First-principles data

| crystal | space group | case | functional | remark | result |
|---|---|---|---|---|---|
| OH-terminated amorphous Al2O3 (7.2 OH nm⁻²) | - | reaction [C5H7O2]* + Mo(PhEt)2 → [C5H7O2]Mo(PhEt)* + PhEt (Mo(PhEt)2 = bis(ethylbenzene)molybdenum) at a full inhibitor layer of acetylacetone (enol) (bound by Hacac + OH* → C5H7O2* + H2O; 3.6 per nm²), less one molecule per cell,, at a gas pressure of 10 Pa, in a 1.11 nm² simulation cell | transition-state theory on r2SCAN+rVV10 | not checked against measurements; a lower path may exist; crowded by its periodic images; from a constrained structure, not a true saddle; one patch of a glass that a learned potential made; the slab has a lower form; with estimated vibrations | log10(r_net / s⁻¹) per site at 150 °C, competing reactions neglected -29.5; log10(r_net / s⁻¹) per site at 250 °C, competing reactions neglected -24.3; log10(r_net / s⁻¹) per site at 350 °C, competing reactions neglected -20.8 |
| reaction HCOF(g) → CHF(g) + O(g) | - | - | PBE0-D3(BJ)//ωB97X-D3(BJ) | not checked against measurements | D_0 8.11 eV |
| monoclinic ZrO2 | - | substitutional ruthenium on the zirconium site (Ru_Zr), N↑ − N↓ equivalent to 1 μB at q = -3 and 0 μB at q = -4, higher-lying local minimum at q = -4 | DD-r2SCAN | one charge is never the lowest (negative U); it has rearranged away from the named sites; the host also self-traps holes; such values missed their lab check | Eem for hole capture at q = -4 (vertical, if radiative) 4.59 eV |
| bare Ru(0001) | - | RuO4 adsorbed on a full inhibitor layer of trichloro(propyl)silane (bound by Si(nPr)Cl3 → SiC3H7Cl* + 2 Cl*; 1.3 per nm²), 1.57 nm² cell | optB88-vdW//r2SCAN+rVV10 | not checked against measurements | ΔE_ads for the molecularly adsorbed state (negative = stable) -4.16 eV |
| PF3 adsorbed on the Co/Si termination of CoSi(100) | - | - | RPBE//rev-vdW-DF2 | the same calculation in rev-vdW-DF2 missed its lab check | adsorption energy, with more negative values meaning stronger binding -1.29 eV; formation energy taking HF(g), PH3(g) and H2(g) as reference states -2.31 eV |
| low-density a-InGaZnO4 model with ρ = 5.53 g·cm⁻³ | - | In atom (bonded to 6 O; 3.74 Å from the defect) at an O vacancy (charge +2; the missing O was bonded to 2 In and 2 Zn; nearest metals In at 2.0 Å, Zn at 2.5 Å, In at 2.6 Å, Zn at 3.1 Å and Zn at 3.3 Å) | r2SCAN meta-GGA | not checked against measurements; a learned potential made the glass; includes a lasting rearrangement of the glass; without the cell's charged background, about 0.2 eV higher per unit of positive charge; with the core hole its sign may differ | In 1s BE shift (initial state only) vs. mean In BE of the defect-free film 0.08 eV; change in the atom's initial-state In 1s binding energy on introducing the defect 0.32 eV |
| hydroxylated (-111) face of monoclinic-phase HfO2 with singly coordinated OH at 2.3 nm⁻² and bridging OH at 2.3 nm⁻² | - | band of the O-C stretch of CH3 bonded to O (the lower in wavenumber of 2 such; 2 modes per cell) at the reacting site after the step O-H* + Hf(OMe)4 → O-Hf(OMe)3* + MeOH, simulation cell of 1.3 nm² | r2SCAN+rVV10 | not checked against measurements; the product may have lower forms | integrated IR absorption intensity per cell, polarised along the surface normal 25 km/mol |
| bare Si(100), with buckled dimers (p(2×2)) | - | C atom (bonded to 3 H and Al) of intact adsorbed AlHMe2, coverage 0.85 per nm² | r2SCAN ΔSCF on r2SCAN+rVV10 geometries | not checked against measurements; at best metastable, as a reacted form is lower | core-level C 1s binding-energy shift (relative to C bonded to 3 H and Al in gaseous AlHMe2) -0.56 eV; initial-state part of the C 1s shift (relative to C bonded to 3 H and Al in gaseous AlHMe2) 1.55 eV; final-state (screening) part of the C 1s shift (relative to C bonded to 3 H and Al in gaseous AlHMe2) -2.11 eV |
| ferroelectric Pca2_1 Hf0.5Zr0.5O2(001) film sandwiched between Mo(110) electrodes under short-circuit conditions | - | monodomain film of 8 cation planes, chemically ordered, abrupt contacts, mismatch taken up by straining the bcc Mo, cubic fluorite as the zero of P, top interface decorated with 1/2 extra N per cation in the topmost plane | PBEsol on r2SCAN+rVV10 geometries | not checked against measurements | difference in average electron barrier height of the two interfaces (polarization up minus down) 0.10 eV; energy difference between polarization states (up minus down) -0.17 J/m^2 |
| SiBrI* → SiBr* + I* on Si-terminated TiSi(210) (b < c < a) | - | - | harmonic transition-state theory on RPBE//rev-vdW-DF2 | - | log₁₀ of the forward rate constant kf (s⁻¹) at 200 °C 11.0; log₁₀ of the forward rate constant kf (s⁻¹) at 300 °C 11.3; log₁₀ of the forward rate constant kf (s⁻¹) at 400 °C 11.5; log10 of the site-normalized backward rate constant in s⁻¹ at unit coverages, 300 °C 12.6 |
| ZnS | F-43m | intrinsic-type stacking fault on the (111) plane, p = 2×10²⁰ cm⁻³ | HSE06 on r2SCAN geometries | not checked against measurements | fault energy per unit area 4.9 mJ/m² |
| gaseous Ti(O)H⁻ | - | triplet, anion of: hydridooxotitanium | B2GP-PLYP-D3(BJ)//ωB97X-D3(BJ) | the singlet is spin-contaminated, so the true gap is probably about twice this | singlet–triplet splitting ΔEST (singlet minus triplet, no ZPE) 0.08 eV |
| gaseous InMe(nPr)⁺ | - | singlet, cation of: methyl(propyl)indium | ωB97X-D3(BJ) | - | energy of zero-point vibrations 3.539 eV |
| a-Si:H (10% H, H12Si108 cell) | - | reaction Si-H + H2 → Si-H + H2 of one molecule with one Si-H bond, at one 1.5 Å bond picked for a low transition state, with the attacked Si bonded to 1 H and 3 Si, and the leaving H to 1 Si | PBE0-D3(BJ) on r2SCAN+rVV10 geometries | barely checked against measurements; a learned potential made the glass; other bonds change too; probably about 0.2 eV too low, to judge by coupled cluster on molecules; the highest of 2 saddles; a higher saddle may lie on the way | activation energy relative to the molecule's lowest-energy state next to the bond 0.81 eV |
| hydroxyl-covered wurtzite-type ZnO(0001) bearing 5.6 bridge-bonded OH groups per square nanometer | - | In atom (in CH4InO; bonded to O and C, and to 2 O of the surface) of the adsorbed product of the step O-InMe2* + H2O → O-InMe(OH)* + CH4 (earlier: InMe3 binds at O-H and loses Me as CH4), adsorbed at a surface density of 0.92 × 10¹⁴ per cm² | PBEsol ΔSCF on r2SCAN+rVV10 geometries | not checked against measurements; the slab has an unscreened polarization field; the product may have lower forms | XPS chemical shift of In 3d5/2 referenced to In bound to 3 C in gaseous In(CH3)3 -2.70 eV |
| gaseous GaCl(OiPr)⁺ | - | singlet, cation of: chloro(isopropoxo)gallium | ωB97X-D3(BJ) | the ion is at best metastable | stockholder (Hirshfeld) charge on Ga 0.86 e; stockholder (Hirshfeld) charge on Cl 0.02 e; Hirshfeld charge of the isopropoxy group 0.12 e |
| amorphous-phase AlOF | - | reaction AlI* + F* + HI(g) → AlI2* + HF(g) at a top Al atom (originally bonded to 4 F and 2 O), rebuilt surface structure, A_cell = 1.39 nm² | HSE06-D3(BJ)//r2SCAN+rVV10 | not checked against measurements; a state may be metastable; one site of one small amorphous model | ΔE of ligand uptake 0.45 eV |
| SiC | P6_3mc | B substituting for C at the (0001) single Shockley-type stacking fault, (4,2) in Zhdanov notation,, 6H polytype, Zhdanov symbol read towards the Si-terminated face, charge state q = -1 | HSE06 on r2SCAN geometries | not checked against measurements | dopant segregation energy at the site closest to the fault plane, taken from the side of the polar fault with the lower dopant energy, negative values meaning segregation is favored -0.043 eV |
| bixbyite In2O3 | Ia-3 | Fe on In's site, on the In site with 6 O neighbours at a mean 2.18 Å, net spin 3 μB at charge +2 and 4 μB at charge +1, in a metastable form at charge +1 | HISS | a lower electronic state was found; from an extrapolated curve; such barriers missed their lab check, and real ones can be far lower | classical electron-capture energy barrier from the crossing of the configuration-coordinate curves, initial charge +2 1.02 eV |
| β-Si3N4 | P63/m | O on N's site next to P on Si's site, in its lowest form at each charge | r2SCAN meta-GGA | not checked against measurements | lowest principal value of the force dipole tensor at defect charge q = -2, Fermi level at the top of the valence band (positive when it dilates the crystal) 5.0 eV; intermediate principal value of the elastic dipole tensor (positive = expansive) for charge state -2, Fermi level at the VBM 8.4 eV; highest elastic dipole principal value for the defect with charge -2, Fermi level at the top of the valence band (expansion positive) 13.1 eV |
| conversion of the ring species cyclo[C(CCH3)CCCHCH]* to cyclo[C(CCH2)CCCHCH]* with release of H* onto Ni/Si-terminated NiSi(111) | - | - | rev-vdW-DF2 | - | carbon-hydrogen distance in the activated complex (bond being broken) 1.60 Å; absolute value of the transition-state imaginary frequency, frozen slab 944 1/cm; net QTAIM charge on the adsorbate in the transition state -2.81 e; E_ZPE(TS) − E_ZPE(IS) -0.15 eV |
| an adlayer of acac on Mo(321) | - | 1.67 nm² cell, acac: acetylacetonate | rev-vdW-DF2 | - | work function Φ at 2.4 nm⁻² 3.15 eV; mean Bader charge per adsorbate at 2.4 per nm² -1.34 e; work function Φ at 3.0 nm⁻² 3.11 eV; mean Bader charge per adsorbate at 3.0 per nm² -1.40 e; work function Φ at 3.6 nm⁻² 2.48 eV; mean Bader charge per adsorbate at 3.6 per nm² -1.39 e |
| C interstitial near the SiO2/4H-SiC(1-100) interface | - | in amorphous SiO2, 5.7 Å from interface 1, coordinated by 1 O and 1 Si in charge state +2 and by 1 O and 2 Si in charge state -2 | TASK | one site in one model; includes a wider rearrangement of the stack; the same calculation in HSE06 missed its lab check | Hubbard U of the defect level, U_eff, with q = +1 as the middle charge state 0.21 eV; Hubbard U of the defect level, U_eff, with q = 0 as the middle charge state 2.57 eV |
| the reaction CHCHCHCHCHO* → CHCHCHCCHO* + H* on Ir(111) | - | - | optB88-vdW//rev-vdW-DF2 | not checked against measurements | reaction energy E_rxn, non-interacting separate adsorbates -0.19 eV |